DFT results

Sc4Sb3Te (Cmmm, orthorhombic), (0 1 0)-oriented surface by DFT (r2SCAN) -> surface energy per unit area 0.5 J/m²
NiNaIO6 (P312, trigonal) by r2SCAN+U+rVV10 -> modulus of elasticity in shear 44 GPa, elastic modulus 111 GPa